According to r2SCAN+rVV10, an isolated slab with 4 metal-atom layers built from bulk antipolar Pbca ZrO₂ in the (100) orientation (indices in the a, b, c = 10.1, 5.3, 5.1 Å setting, adsorbate-free) (remark: not checked against measurements) has a surface energy (mean of both faces) of 2.11 J/m2, an energy relative to the bulk monoclinic (P21/c) phase of 901.4 meV per cation, an energy of the crystal that it was cut from relative to the bulk monoclinic (P21/c) phase of 21.0 meV per cation and a magnitude of the difference between its faces' vacuum levels of 0.00 eV.
According to r2SCAN+rVV10, an unsupported (111) nanosheet comprising 4 cationic layers of orthorhombic Pbcn-HfO₂ (indices in the a, b, c = 4.9, 5.7, 5.2 Å setting, adsorbate-free) (remark: not checked against measurements; it may have no barrier to the lower form; only metastable) has a surface energy (mean of both faces) of 1.71 J/m2, an energy relative to the bulk monoclinic (P21/c) phase of 761.3 meV per cation, an energy above the lowest structure found for this film of 77 meV per cation and a magnitude of the difference between its faces' vacuum levels of 0.00 eV.